Within DFT-LDA, ordered Ge0.25Si0.75 [P3m1] (+2% biaxial strain in the (10-10) plane) is found to have a strain energy E_s of 10.13 meV/atom and an average in-plane stress (tensile positive) of 3.877 GPa.
Hg4TeSeS2 [Cm] was studied in DFT (r2SCAN) (remark: doubtful), where its average volume per atom equals 29.2 Å³ per atom.
Within PBE+D3, InAgP2O6 [C2] is found to have an average volume per atom of 12.8 Å³ per atom.
Ga3AlP4 [Amm2] (+2% biaxial strain in the (001) plane) was studied in DFT (PBE), where its longest Al–X distance (X = first-shell neighbor) equals 2.398 Å and its out-of-plane strain ε_⊥ for the (001) orientation equals -1.760 %.